Calculated properties

Formula; Space group; System; Method; Remark; Result
amorphous InGaZnO4; -; reaction Zn-O + H2 → Zn-H + H-O of one molecule with one Zn-O bond, at one 2.05 Å bond picked for a low transition state, with the attacked Zn bonded to 4 O, and the leaving O to 2 Ga and 2 Zn at angles of 99°, 113° and 126° to the bond, with the molecule beside it, before it reacts; r2SCAN+rVV10; a learned potential made the glass; "atoms-in-molecules (AIM) charge on the Zn undergoing attack 1.32 e; atoms-in-molecules (AIM) net charge of the leaving oxygen -1.29 e; Bader charge of the molecule's attacking hydrogen -0.02 e; net Bader charge on the transferring H 0.01 e"
the gas-phase protolysis ReF6 + HI → ReF5I + HF; -; -; ωB97X-D3(BJ); -; "first reactant's reacting Re–F bond length 1.82 Å; Mayer bond order of the reacting Re-F bond in the first reactant 1.07; Hirshfeld charge of Re in the first reactant 0.92 e; separation between the H and I atoms of the second reactant's reacting bond 1.61 Å; Mayer bond order of the second reactant's reacting hydrogen–iodine bond 0.99"
(101)-oriented α-cristobalite SiO2 with a single-silanol surface concentration of 4.9 × 10¹⁴ cm⁻²; -; "surface O atom (bonded to Si, and to Sb of the adsorbate; 0.4 Å below the adsorbate-free surface's top heavy atom) beside the adsorbed product of the step O-Sb(OEt)2* + Te(SiMe3)2 → O-Sb(OEt)(Te(SiMe3))* + SiMe3(OEt) (earlier: Sb(OEt)3 binds at O-H and loses OEt as EtOH), coverage 0.61 per nm²"; r2SCAN on r2SCAN+rVV10 geometries; "the product may have lower forms; less sure, as electrons probably drifted into a level that the hole pulls down"; QTAIM charge of O in the presence of the core hole, including the hole's charge -0.86 e
aqueous cleavage of the Si-O bond of Si(CH=CH2)(CH3)2-OSiH3 (a cluster model of a silylated oxide or low-k film) by HF with H3O⁺; -; 3 further explicit waters, etchant at 1 mol/L, its parts already together, direct path with no adduct; LC-ωPBE-D3(BJ)/SMD//B3LYP-D4; this method missed its lab check; "complexation free energy at 25 °C (reactant complex minus separated reactants) 26.2 kJ mol⁻¹; Gibbs free energy of the transition state (Si–F formation, Si–O cleavage, 3 H transfers) relative to the separated reactants at 25 °C 82.8 kJ mol⁻¹; product-complex free energy at 25 °C, referenced to the free reactants 16.5 kJ mol⁻¹"
Pca2_1 HfO2:Mg with 3.12% Mg on the cation sublattice and 1.56% compensating plus 1.56% uncompensated V_O on the O sublattice; -; stress-free, one quasi-random Hf31MgO62 cell, uniform polarization reversal with oxygen crossing the cation planes, through Pbcm; HSE06 on r2SCAN+rVV10 geometries; not checked against measurements; ferroelectric switching barrier 187.3 meV per formula unit
reaction of [Mn(C2H3N3)(H2O)5]²⁺ with C2H3N3 in water to give [Mn(C2H3N3)2(H2O)4]²⁺ and H2O; -; ligand, in any protonation state: 1,2,4-triazole; PBE0-D3(BJ)/SMD//B3LYP-D4 with no outer waters; "the same calculation in ωB97M-V/SMD missed its lab check; the method's mean absolute error on like measurements is 10.0 log units"; decadic logarithm of the complexation constant at 25 °C 0.1
Be-doped monoclinic Hf0.5Zr0.5O2 (P21/c) with Be on 3.12% of cation sites and charge-compensating vacancies on 1.56% of O sites; -; clamped to the polar phase's (111) plane at -2% biaxial strain, in its own lowest orientation, one quasi-random Zr16Hf15BeO63 cell; HSE06 on r2SCAN+rVV10 geometries; "not checked against measurements; the monoclinic phase is strongly distorted"; calculated E_gap (counting any defect levels) 5.66 eV
the reaction SiHCl3* → SiHCl2* + Cl* on Si-terminated CoSi2(111) precovered with 1.8 PF3 per nm²; -; 1.12 nm² cell; harmonic transition-state theory on rev-vdW-DF2; this method missed its lab check on clean surfaces' barriers; "log10 of the forward rate constant in s⁻¹ at 200 °C -0.1; log10 of the forward rate constant in s⁻¹ at 300 °C 2.1; log10 of the forward rate constant in s⁻¹ at 400 °C 3.6; lg(k_rev/s⁻¹) at 300 °C, site-normalised, unit coverages -2.8; log10 of the probability of reaction per impinging gas molecule at 300 °C, provided the layer does not block it -10.0"
amorphous In-Ga mixed oxide with a molar In-to-Ga ratio of 1:5; -; "In atom (neighbours O at 2.07, 2.11, 2.16, 2.18, 2.24 and 2.24 Å; nearest metal Ga at 2.88 Å; 3.06 Å from the defect) at interstitial H (charge +1; as a hydroxyl; nearest metals Ga at 2.4 Å, Ga at 2.6 Å, Ga at 2.9 Å, Ga at 2.9 Å and In at 3.1 Å)"; r2SCAN; "not checked against measurements; a learned potential made the glass; includes a lasting rearrangement of the glass; without the cell's charged background, about 0.2 eV higher per unit of positive charge; with the core hole its sign may differ"; "initial-state In 1s core-level binding energy shift relative to the In average in the defect-free film -0.34 eV; change in the atom's initial-state In 1s binding energy on introducing the defect 0.32 eV"
cubic GaSb; -; Fe incorporated on the Ga sublattice (FeGa), charge -1, 4 unpaired electrons, no free-carrier scattering, 1e20 defects/cm³; r2SCAN + T-matrix and Boltzmann transport; "this method missed its lab check on dopants that give free carriers; the defect's scattering is probably a little low; leaves out scattering by the defect's spin or reorientation"; "κL at 200 K 33.4 W/(m·K); κL at 400 K 18.3 W/(m·K); κL at 600 K 12.3 W/(m·K)"
reaction H2* + O* → OH* + H* on Si-terminated Mo3Si(110) precovered with 14.8 O per nm²; -; 1.35 nm² cell; rev-vdW-DF2; "the layer has a lower arrangement that the search missed; the surface itself rearranges"; "H···H distance in the TS, breaking bond 0.89 Å; H–O distance in the transition state, forming bond 1.38 Å; ν‡ (magnitude of the imaginary frequency, fixed slab) 586 cm-1; Q_ads^TS (Bader, net) -1.26 e"
initially unpassivated silver (100) surface with fluorine adsorbed to an areal density of 24.1 atoms/nm²; -; 1.33 nm² cell; r2SCAN+rVV10; a rebuilt layer, which a real surface needn't reach; "initial mean Bader charge of surface Ag later bonded to 4 added F 0.01 e; mean net atomic charge (Bader) after modification, surface Ag with 4 added F neighbours 0.48 e; mean Ag–Ag back-bond length before modification, for back bonds that stay intact, surface Ag bonded to 4 of the added F 2.882 Å; mean bond distance from surface Ag carrying 4 added F to its back-bonded Ag neighbours, intact bonds, after modification 2.944 Å"
β-Si3N4(0001) with 6.0 NH2 and 6.0 NH per nm²; -; "band of the C-C stretch of CH3 bonded to C (the 3rd highest in wavenumber of 3 such; 2 modes per cell) at the reacting site after the step N-H* + Mo(NtBu)2(NMe2)2 → N-Mo(NtBu)2(NMe2)* + HNMe2, 1.5 nm² cell"; rev-vdW-DF2; "not checked against measurements; the product may have lower forms"; infrared intensity per cell for polarization perpendicular to the surface 0.6 km/mol
bixbyite In2O3; Ia-3; Co incorporated on the In sublattice (CoIn), on the In site with 6 O neighbours at a mean 2.18 Å, net spin 4 μB at charge 0 and 3 μB at charge -1; HISS; this method missed its lab check; "(0/1−) acceptor level above the valence band 2.18 eV; (0/1−) acceptor level below the conduction band 1.37 eV"
intermediate that forms as HF cleaves the Zn–Te bond of an aqueous Zn(OH)(H2O)2-TeH cluster representing ZnTe; -; "3 further explicit waters, etchant at 1 mol/L, a path on which the metal first binds the new group; at this point: with the bond whole and a new group other than water on the metal"; ωB97M-V/SMD//B3LYP-D4; -; "bond order (Wiberg) of the Zn–Te linkage to the departing fragment 0.46; q_IAO(central Zn) 1.43 e; IAO-derived partial atomic charge on the Te being displaced -0.66 e; Zn-F Wiberg bond order (new bond) 0.12"
clean Mo(110); -; "Cl atom (in Cl2Nb; bonded to Nb, and to Mo of the surface; one of 2 alike) of reacted NbCl5 (split into Cl2Nb (on Mo) and 3 × Cl (on Mo)), coverage 0.89 per nm²"; r2SCAN ΔSCF on r2SCAN+rVV10 geometries; "not checked against measurements; other products may be lower"; "ΔEB(Cl 2p3/2) + Φ(adsorbate-free surface), relative to the average over 5 Cl bonded to Nb in gaseous NbCl5 -2.19 eV; initial-state part of the Cl 2p3/2 shift (relative to Cl bonded to Nb in gaseous NbCl5, a mean over 5 such atoms, after adding the adsorbate-free surface's work function) -0.02 eV; final-state (screening) part of the Cl 2p3/2 shift (relative to Cl bonded to Nb in gaseous NbCl5, a mean over 5 such atoms, after adding the adsorbate-free surface's work function) -2.17 eV"
reaction NiCp(NO)(g) + 3/2 chd(g) → Ni(s) + 3/2 C6H6(g) + CpH(g) + 1/2 N2(g) + H2O(g); -; chd: 1,3-cyclohexadiene; CCSD(T) with measured sublimation enthalpies; -; ΔrH(298 K) -2.96 eV
gaseous Si(nBu)F3; -; name: butyltrifluorosilane; binary-encounter-Bethe (BEB) theory on G0W0 levels//ωB97X-D3(BJ); not checked against measurements; position of the maximum in the electron ionisation cross-section 88 eV
gas-phase protolysis Ru(Me-amd)2(CO)2 + CH3OH → Ru(Me-amd)(CH3O)(CO)2 + HMe-amd; -; HMe-amd: N,N'-dimethylacetamidine, Me-amd: N,N'-dimethylacetamidinate; ωB97X-D3(BJ); -; "length of the newly formed H–N bond in the second product 1.00 Å; Mayer bond order (MBO) of the newly formed H–N bond in the second product 0.97"
Co; Fm-3m; indium as a solute on the (111) face, unreconstructed, with the B step (close-packed, with a triangular microfacet), on the vicinal (332) surface with terraces 11.3 Å wide, one In per 7.3 Å of step, with In attached to the step as an adatom; PBEsol; -; "vertical distance above the unrelaxed step edge 0.22 Å; lateral position relative to the bulk-terminated step edge (lower-terrace side positive) 2.30 Å; d_min(In-Co) 2.64 Å"
free-standing (001) slab of polar orthorhombic (Pca21) Hf0.5Zr0.5O2 with 6 cation layers; -; polar axis c, Hf and Zr in alternate planes, 1×2 cell, with 2 × (OH⁻ added on the positive face and H⁺ added on the negative face), doped with 1 La for Hf and 1 F for O per 53 Å² cell, dopants in the outermost cation layer at the polarization's negative face; PBEsol on r2SCAN+rVV10 geometries; "not checked against measurements; sensitive to the arrangement of H"; change in vacuum-level discontinuity on dopant incorporation (surface with positive polarization charge minus surface with negative polarization charge) 0.00 eV
adsorbed SiCl3F on Ni–Si-terminated NiSi(010) (lattice constants ordered b < a < c); -; -; rev-vdW-DF2; this method missed its lab check on binding energies; "ΔG of adsorption at 200 °C and a pressure of 10 Pa, harmonic adsorbate model 0.83 eV; ΔG of adsorption at 300 °C and a pressure of 10 Pa, harmonic adsorbate model 1.07 eV; ΔG of adsorption at 400 °C and a pressure of 10 Pa, harmonic adsorbate model 1.30 eV"
Ru; P63/mmc; C-F pair, with C interstitial and F substituting off-center for Ru,, 96-site supercell, 4.79 Å apart, sharing no host neighbours, C beside 6 Ru, F beside 3 Ru; r2SCAN; -; off-centre shift of fluorine relative to its lattice site 0.71 Å
isolated Ta(ads) on biaxially strained Ir(111) (ε = −1.5%, compressive); -; -; RPBE; the same calculation in r2SCAN+rVV10 missed its lab check on metal adatoms; adatom binding energy relative to the free atom (negative = bound) -7.261 eV